{"formula": "Ta2ReB2", "sg": "P4/mbm", "case": "(221) surface", "xc": "r2SCAN", "surface energy per unit area [J/m2]": 3.47}
{"formula": "orthorhombic Zr2TiN2", "sg": "Immm", "xc": "r2SCAN", "modulus of rigidity (G) [GPa]": 80, "Young's modulus [GPa]": 212}
{"formula": "orthorhombic BaZn2Sb2", "sg": "Pnma", "case": "(012) slab", "xc": "PBEsol", "surface energy per unit area [J/m2]": 0.55}
{"formula": "Y2RuGe2", "sg": "C2/m", "xc": "r2SCAN", "RMS Fermi velocity vF,rms [10⁵ m/s]": 2.52}
{"formula": "monoclinic Ba2O(SeO4)", "sg": "C2/m", "xc": "r2SCAN0", "total magnetic moment per atom [μB per atom]": 0.00}
{"formula": "monoclinic NbSe2I2", "sg": "C2/m", "xc": "r2SCAN+rVV10", "modulus of rigidity (G) [GPa]": 13, "Young's modulus [GPa]": 34}
{"formula": "tetragonal Li3Ba4H10", "sg": "I4/mmm", "xc": "r2SCAN+rVV10", "formation energy per atom [eV atom⁻¹]": -0.60}
{"formula": "Ba3TmRu2O9", "sg": "P63/mmc", "xc": "r2SCAN", "remark": "4f moments left out", "total magnetic moment per atom [μB per atom]": 0.00}
{"formula": "tetragonal CuIn2AsS2", "sg": "I-4m2", "xc": "Boltzmann equation in r2SCAN", "r2SCAN BTE coherent share of κ_lat at room temperature [%]": 1.44, "r2SCAN BTE mode-averaged phonon linewidth normalized by frequency at room temperature [%]": 2.40}
{"formula": "tetragonal NaLi3(NH2)4", "sg": "I-4", "xc": "BSE on r2SCAN", "N K-edge XLD [Mb]": 2.37, "BSE core-exciton binding energy of the first N K-edge peak [eV]": 2.2}
{"formula": "rhombohedral Tl3SbS3", "sg": "R3m", "xc": "r2SCAN", "optical dielectric constant calculated with r2SCAN": 9.13}
{"formula": "La3OsSi2", "sg": "Pnma", "xc": "a learned potential, harmonic, on a structure that the potential relaxed and DFT didn't", "wavenumber of the lowest-lying q = 0 optical phonon computed with an ML potential (negative for an unstable mode) [cm⁻¹]": 42, "highest Γ-point phonon frequency without LO-TO splitting (machine-learning potential) [cm⁻¹]": 319, "lowest phonon frequency at cell-doubling wavevectors from a machine-learning potential (negative if imaginary) [cm⁻¹]": 26, "most negative phonon frequency (MLIP, 0 if no imaginary modes) [cm⁻¹]": 0, "phonon ω_max (MLIP) [cm⁻¹]": 325, "mean phonon frequency ⟨ω⟩ (MLIP) [cm⁻¹]": 144}